First-principles data

According to SevenNet-0 (machine-learned potential), Ca$_{4}$Sb$_{2}$S in I$\bar{4}$2d (+1% biaxial strain in the (001) plane) has a volume of 29.3 Å^3/atom.

At the r2SCAN level, TiNb$_{2}$Al in P4$_{2}$/mmc shows a volume of 17.2 Å^3/atom.

According to HSE06, FePdS$_{2}$ in P$\bar{6}$m2 (remark: doubtful) has a volume of 17.0 Å^3/atom.

According to PBEsol, UPO in P4/nmm has a volume of 14.2 Å^3/atom.

At the MACE-MPA-0+D3(BJ) (machine-learned potential) level, Cs$_{4}$BiSbO$_{5}$ in Cm shows a volume of 28.0 Å^3/atom.

According to PBEsol, TaNb$_{11}$ in Immm has a volume of 17.5 Å^3/atom.

According to r2SCAN, Sr2RuZnO6 in C2/m has a volume of 12.3 Å^3/atom.

At the r2SCAN level, Ba$_{2}$SiTeSe$_{3}$ in P2$_{1}$/m shows a volume of 32.4 Å^3/atom.

At the PET-OMat-S (machine-learned potential) level, W$_{2}$S$_{3}$ in P2$_{1}$/m shows a volume of 16.6 Å^3/atom.

At the r2SCAN level, URhGa in P$\bar{6}$2m (remark: doubtful) shows a volume of 18.6 Å^3/atom.

According to r2SCAN, Be$_{2}$Sn$_{2}$P$_{3}$Bi in C2 has a volume of 22.2 Å^3/atom.

According to PBEsol, MgCu$_{2}$TiO$_{4}$ in I$\bar{4}$ has a volume of 11.7 Å^3/atom.